At the r2SCAN+U level, CaCrF$_{6}$Na (P312) shows a volume per atom of 13.3 Å³/atom.
At the PBE level, HfTi2Mo2 (R-3m) shows a volume per atom of 17.4 Å³/atom.